First-principles data

The point defect Sc_Si in β-CSi (spin state with total moment 1 μB for defect charge 0 and 0 μB for defect charge -1) was studied in DD-r2SCAN, where its configuration coordinate displacement ΔQ for the 0/-1 transition equals 1.20 amu^½ Å and its maximum atomic displacement between charge states 0 and -1 equals 0.16 Å. the single-electron reduction of the [WOF5]⁻ monoanion to the [WOF5]²⁻ dianion in aqueous solution was studied in r2SCAN-D4/SMD//B3LYP-D4 with 12 explicit outer waters (remark: the method's mean absolute error on like measurements is 0.30 V), where its E° vs SHE equals -0.45 V. an oxygen vacancy close to the Ge(001)–GeO2 interface in structural model 2 (1.5 Å into the Ge from interface 1, total charge +1, reaction: Ge-H-Ge → Ge-Ge + H on a nearby anion) was studied in HISS (remark: one path at one site in one model; the products have a lower arrangement; not checked against measurements), where its activation energy of the reverse reaction equals 1.76 eV and its reaction energy equals -0.72 eV. Interstitial V in Ta2N [P-31m] was studied in r²SCAN, where its net Bader charge of vanadium equals 0.20 e, its magnetic moment on the V atom equals 0 Bohr magnetons, its defect relaxation volume equals 19.4 Å³, its shortest V-N interatomic distance equals 1.95 Å and its shortest V-Ta interatomic distance equals 2.15 Å. the reaction Ni(PF3)4* → Ni(PF3)3* + PF3* on Al/Ni-terminated NiAl(110) precovered with 2.4 CH3 per nm² (1.64 nm² cell) was studied in harmonic transition-state theory on optB88-vdW//rev-vdW-DF2 (remark: the same calculation in rev-vdW-DF2 missed its lab check on clean surfaces' barriers; may be too fast, as any rise to the separated fragments isn't counted), where its lg(k_fwd/s⁻¹) at 200 °C equals 1.6, its lg(k_fwd/s⁻¹) at 300 °C equals 3.7, its lg(k_fwd/s⁻¹) at 400 °C equals 5.2 and its log10(reaction probability per collision from the gas) at 300 °C, site blocking by the layer ignored equals -7.9. the Si–O bond-breaking reaction with two HF in aqueous etching of SiO2, modeled by the Si(OSiH3)2(OH)-OH cluster (3 additional explicit water molecules, 1 M preassociated etchant, associative pathway) was studied in r2SCAN-D4/SMD//B3LYP-D4 (remark: this method missed its lab check; the change with temperature is unreliable), where its log10 of the pseudo-first-order Eyring rate constant per bond in s⁻¹ at 80 °C and 1 mol/L preassociated etchant equals 3.0. The point defect C_Al in wurtzite AlN (spin state with total moment 1 μB for defect charge 0 and 0 μB for defect charge -1) was studied in r²SCAN (remark: such values missed their lab check), where its PL band width W(0 K) for hole capture by the -1 state equals 0.80 eV. The recoil ejection of GaBr from the surface of rearranged form of amorphous InGaZnO4 with OH, then modified (OH replaced by Br: 5.2 per nm²) (kick along the outward normal to the group GaBr as a whole with ligands that it shared with its neighbours, which has 4 Ga-O and 1 Br-In bonds to the surface and whose Ga lies 2.33 Å below the highest atom, 1.16 nm² cell at 0 K, one trajectory after a recoil of 16.91 eV, the departing fragment being the kicked atoms with any ligands that hung on them, less any that have broken away) was studied in r2SCAN molecular dynamics (remark: a learned potential made the glass), where its F_max, restoring force on the departing fragment equals 5.96 eV/Å and its height gained by the departing fragment at the maximum pull-back force equals 0.60 Å.